amorphous In-Zn oxide (In:Zn = 1:1), In atom (bonded to 6 O; 3.68 Å from the defect) at interstitial H (charge -1; as H on metal; nearest metals Zn at 1.7 Å, In at 1.9 Å, Zn at 2.5 Å, Zn at 3.2 Å and In at 3.3 Å) | r2SCAN meta-GGA (remark: such values missed their lab check, which had only other elements; a learned potential made the glass; usually not the lowest form at this charge; the sign means little, as η is near 1) | nuclear quadrupole interaction constant C_Q(¹¹⁵In) -211 MHz | electric field gradient asymmetry parameter 0.93
clean Ru(0001) surface, F atom (bonded to Hf, and to Ru of the surface; one of 3 alike) of intact adsorbed HfF4, adsorbate coverage of 0.99 per nm² | r²SCAN ΔSCF on r²SCAN+rVV10 geometries (remark: not checked against measurements) | F 1s binding energy shift relative to F bonded to Hf in gas-phase HfF4 (work function of the adsorbate-free surface added) -3.50 eV | F 1s binding-energy shift excluding final-state relaxation, relative to F bound to Hf in gaseous HfF4 and aligned to the vacuum level by adding the adsorbate-free work function -0.40 eV | screening term in ΔE_B(F 1s) relative to Hf-bound F in HfF4(g), with the adsorbate-free work function φ added to the Fermi-referenced E_B -3.10 eV
amorphous SiO2 film surface with an areal OH density of 4.1/nm², reaction O-H* + MoCl5 → O-MoCl4* + HCl at a full inhibitor layer of HCOOH (bound by HCOOH + OH* → CHO2* + H2O; 4.1 per nm²), less one molecule per cell,, surface cell area 1.45 nm² | r²SCAN+rVV10 (remark: not checked against measurements; one patch of a glass that a learned potential made; the slab has a lower form) | energy of the transition state with respect to the separated reactants 0.71 eV | barrier height measured from the adsorbed state 1.69 eV | change in transition-state energy due to the inhibitor (inhibited − uninhibited, most favorable site on each) 1.12 eV | reaction energy from the separated reactants to the adsorbed products -0.29 eV | reaction energy including product desorption, relative to the separated reactants 0.11 eV
chlorine substituting for oxygen in amorphous indium gallium zinc oxide (In:Ga:Zn = 4:2:3), mean across sites | HISS (remark: a learned potential made the glass; not checked against measurements; some of its traps are shallow in r2SCAN, and may ionise in a larger cell) | transition level ε(-1/+1) measured down from the CBM -0.69 eV
low-density a-InGaZnO4 model with ρ = 5.53 g·cm⁻³, O atom (neighbours In at 2.04 Å (which has 5 O), In at 2.10 Å (5 O), In at 2.11 Å (6 O)), undefected host, quenched structure no. 2, broadening width 1 eV, energies corrected to reproduce the experimental peak in ZnO | r²SCAN with half a core hole (remark: such values missed their lab check; a learned potential made the glass) | oxygen K-edge photoabsorption onset (defined by σ reaching 0.25 Mb) 531.43 eV | absorption-weighted mean photon energy ⟨E⟩ at the O K edge from 528 to 548 eV 538.36 eV | X-ray absorption peak energy E_p (O K edge, 1st of 3 peaks) 533.4 eV | hν at the 2nd of 3 O K-edge absorption maxima 535.9 eV | O K-edge photoabsorption peak location (no. 3 of 3) 540.3 eV
amorphous Ta2O5 film surface with an areal OH density of 4.7/nm², H2 adsorbed on a full inhibitor layer of butanethiol (bound by BuSH + OH* → C4H9S* + H2O; 3.1 per nm²), supercell area 1.27 nm², p_gas = 10 Pa | transition-state theory on r²SCAN+rVV10 (remark: this method missed its lab check on layers' densities and losses; one patch of a glass that a learned potential made; the slab has a lower form) | log10(θ) at adsorption-desorption equilibrium for the intact molecule, 250 °C, reactions ignored -8.7
bare, unpassivated NiSi(010) (space group No. 62, Pnma setting, b shortest), O atom (bonded to C, and to Si of the surface; O-C 1.26 Å, O-surface Si 1.81 Å) of intact adsorbed Mo(CO)6, adsorbate coverage of 0.89 per nm² | RPBE ΔSCF on r²SCAN+rVV10 geometries (remark: not checked against measurements; the thin slab distorts; the surface is metastable, as it has a lower form; at best metastable, as a reacted form is lower; a bond of the surface opens) | shift in oxygen 1s binding energy, referred to the vacuum level by adding the adsorbate-free surface's work function, from that of oxygen bonded to carbon in molybdenum hexacarbonyl vapor -2.62 eV
gaseous Fe(C4H6)(CO)2, name: (butadiene)dicarbonyliron | ωB97X-D3(BJ) (remark: a ground state's spin is unsure) | zero-point energy 2.835 eV
wurtzite-structure GaN with 12.5% cation-site occupancy by zirconium and 4.17% charge-compensating metal-site vacancies, fully relaxed Ga40Zr6N48 supercell, one special quasi-random structure | DFT-LDA (remark: not checked against measurements) | v_L along c at constant D 7.01 km s⁻¹
NF3 adsorbed on Mo(110)-(2×1)-O with 0.5 ML O in threefold hollows, coverage 0.89 per nm², reacted: split into N (on Mo) and 3 × F (on Mo), 3 F-N bonds opened | vdW-DF2 (remark: not checked against measurements; other products may be lower) | reactive adsorption energy E_ads vs. gas-phase adsorbate (more negative = stronger binding) -10.05 eV
oxygen-deficient Y-doped rutile TiO2 (2 Ti-site Y and 1 O vacancy in 24 f.u.), most stable of the configurations tested, unstressed P1 structure, axes as in ideal rutile with a ≤ b | PBEsol on r²SCAN+rVV10 geometries (remark: not checked against measurements; the rutile cell can't hold a distortion that may lower it) | mean Ti Born charge Z* parallel to a 5.71 e | mean Ti BEC along b 5.71 e | mean Born effective charge Z*_cc of Ti 6.95 e | mean Y Born charge Z* parallel to a 4.20 e | mean Y BEC along b 4.39 e | mean Born effective charge Z*_cc of Y 4.90 e
T-phase (P42/nmc) Hf0.5Zr0.5O2 (001) film with 6 layers of metal ions and vacuum on both sides, indices in the a, b, c = 3.6, 3.6, 5.2 Å setting, Hf/Zr alternating plane by plane, after adsorption of 1 HCl per side per 26 Å² cell | r²SCAN+rVV10 (remark: not checked against measurements; the film left that phase as it relaxed, and what it became depends on the search) | half the slab's total excess 2D stress along the 5.06 Å lattice vector (tensile positive) -8.84 N/m | excess in-plane normal force per unit width per face perpendicular to the 5.06 Å cell edge (positive in tension) -3.63 N/m | per-face excess shear stress magnitude along the 5.06 Å cell vector 2.07 N/m
isolated neutral H–W diatomic system, lowest electronic state found, relative to the separated-atom limit | scalar-relativistic r²SCAN (remark: not checked against measurements) | interaction energy at a separation of 0.3 Å 498.2 eV | interaction energy at a separation of 0.35 Å 342.2 eV | interaction energy at a separation of 0.4 Å 243.2 eV
gallium mononitride in P63mc, hexagonal, wurtzite phase, under pure shear stress on the (10-10) plane in the [0001] direction | GGA-PBEsol (remark: the same calculation in r2SCAN missed its lab check; in r2SCAN an instability sets in before the peak) | τ_ideal (true shear stress, first peak) 25.7 GPa
GaSb in F-43m, coherent twin boundary on (111), a rotation twin, under 3% compressive strain along the plane's normal, counting the work against that constant stress | PBEsol on r²SCAN geometries (remark: not checked against measurements) | fault energy per unit area 27.0 mJ/m²
bare Rh(111), N atom (bonded to 2 C and Si) of intact adsorbed SiH(NMe2)3, coverage 1.01 per nm² | r²SCAN ΔSCF on r²SCAN+rVV10 geometries (remark: not checked against measurements; partly dissociated, with a bond stretched by over 18%; at best metastable, as a reacted form is lower) | N 1s core-level shift relative to N bonded to 2 C and Si in gas-phase SiH(NMe2)3, with the work function of the adsorbate-free surface added -0.76 eV | initial-state part of the N 1s shift (relative to N bonded to 2 C and Si in gaseous SiH(NMe2)3, after adding the adsorbate-free surface's work function) 1.17 eV | final-state (screening) part of the N 1s shift (relative to N bonded to 2 C and Si in gaseous SiH(NMe2)3, after adding the adsorbate-free surface's work function) -1.93 eV
gas-phase dissociative ionization e⁻ + n-C3F7OCF=CF2 → CF2OCFCF2⁺ + C2F5 + 2 e⁻, parent molecule: perfluoro(propyl vinyl ether) | r²SCAN-D4//ωB97X-D3(BJ) | thermodynamic threshold (T = 0 K) 11.48 eV
monoclinic zirconium(IV) oxide, nitrogen interstitial (N_i), charge +2, spin 1/2, about C1 symmetry, nucleus: O with 1 N at 1.35 Å and 3 Zr at 2.24 to 2.46 Å, 1.35 Å from the atom with the most spin | HSE06 hybrid DFT | spin-up minus spin-down p occupation in the atom's PAW sphere 0.105 electrons
SiO2 on Si0.75Ge0.25(001) strained to Si, Si dangling bond (backed by two Si and one Ge, a model of the Pb1 centre) near the interface, 1.0 Å into the Si0.75Ge0.25 from interface 1, total charge 0, reaction: Si-H → bare Si + H in a nearby bond | HISS (remark: one path at one site in one model; the same calculation in HSE06 missed its lab check) | energy barrier from the initial state to the transition state 2.94 eV | activation energy of the reverse reaction 0.74 eV | reaction energy ΔE_r (E_FS − E_IS) 2.20 eV
RuSi(110) (CsCl prototype, Ru/Si termination) with C on one Si site 2.1 Å deep, C does not stay on-site when relaxed | rev-vdW-DF2 | h_C above the clean-surface top atomic plane -1.25 Å | off-centre displacement of the carbon atom 1.28 Å | nearest-neighbor C–Ru distance 1.98 Å | nearest-neighbor C–Si distance 2.13 Å | Bader net atomic charge Q(C) -0.85 e | maximum displacement of the host atoms 0.48 Å
Zn(C2H5)2(a) → Zn(C2H5)(a) + C2H5(a) on zinc-precovered iridium (111) at 15.5 Zn nm⁻², supercell area of 1.03 nm² | RPBE//rev-vdW-DF2 (remark: the reactant is unbound in this method, so this means little) | energy barrier for the surface reaction from the adsorbed initial state 0.33 eV
hafnium(IV) oxide, PKA on the O sublattice, monoclinic baddeleyite structure, axes a < b < c, β = 99°, bonded to 4 Hf, 192-atom cell at 0 K, kicked along [0.99 -1 -0.94], 71° from pointing at a bonded neighbour, on a line that passes 0.1 Å from the O atom 3.6 Å ahead, one trajectory after a recoil of 14.3 eV | r²SCAN molecular dynamics (remark: may be off, as a trajectory didn't conserve energy well) | instantaneous KE of the primary recoil (t = 313.74 fs) 0.12 eV | instantaneous KE of the primary recoil (t = 467.49 fs) 0.07 eV | instantaneous KE of the primary recoil (t = 703.73 fs) 0.03 eV
gas-phase reaction Cu(Me-amd) → CuH + CH3NC(CH3)NCH2, Me-amd: N,N'-dimethylacetamidinate | transition-state theory on ωB97M(2)//PBE0-D3(BJ) with Lindemann falloff (remark: the same calculation in ωB97M-V missed its lab check on main-group rates; the saddle lies below the separated products) | log10(k_max / s⁻¹) at 300 °C in 100 Pa N2, with k_max an upper bound on the rate constant 2.0
monoclinic (P21/c) HfO2 with La on 12.5% of the cation sites and W on 6.25% of the cation sites, stress-free, one quasi-random Hf26La4W2O64 cell | r²SCAN+rVV10 (remark: the monoclinic phase is strongly distorted) | average Born effective charge of La 4.29 e | average Born effective charge of Hf 5.23 e | average Born effective charge of W 7.12 e | average Born effective charge of O -2.61 e